ordered Mn$_2$Ga$_{0.5}$Al$_{0.5}$ (Cmmm)
functional: r²SCAN
maximum first-shell Ga–neighbour separation r$_{max}$: 2.843 Å

Ga4AlP4As (Imm2), -0.8% biaxial strain in the (010) plane
functional: r²SCAN
maximum first-shell Ga–neighbour separation r$_{max}$: 2.421 Å
(010) out-of-plane strain: 0.438 %

ordered V$_5$In$_{0.5}$Ga$_{0.5}$ (C2/m), +2% equibiaxial strain in (100)
functional: r²SCAN
maximum first-shell Ga–neighbour separation r$_{max}$: 3.159 Å
(100) out-of-plane strain: -1.804 %

Ca$_3$AlGa$_2$Si$_2$NbO$_{14}$ (C2), -0.5% uniaxial deformation along [100]
functional: r²SCAN
maximum first-shell Ga–neighbour separation r$_{max}$: 1.857 Å
mean lateral strain ε$_{lat}$: 0.141 %

Ga3AlPAs3 (Amm2), +0.75% biaxial strain in the (001) plane
functional: HSE06
maximum first-shell Ga–neighbour separation r$_{max}$: 2.472 Å
(001) out-of-plane strain: -0.663 %

ordered Ga$_{0.2}$Al$_{0.8}$N (Immm), 9 GPa
functional: r²SCAN
maximum first-shell Ga–neighbour separation r$_{max}$: 2.061 Å
volume change: -3.066 %

Ga$_2$S$_2$Se (Cc), -2% equibiaxial strain in (001)
functional: HSE06
maximum first-shell Ga–neighbour separation r$_{max}$: 2.442 Å
(001) out-of-plane strain: 0.735 %

hexagonal Ga$_2$S$_3$, ε$_{biax}$ = +2% in the (0001) plane, all other strains zero
functional: r²SCAN
maximum first-shell Ga–neighbour separation r$_{max}$: 2.355 Å